Computed values

Formula, Symmetry, Case, Method, Energy relative to the Cmc21 order with 44% unlike pairs [meV/atom]
orthorhombic Ga2AlP3, Cmc2_1, "Cmc21 site ordering, fraction of unlike pairs = 33%", GFN1-xTB (tight binding), 4.208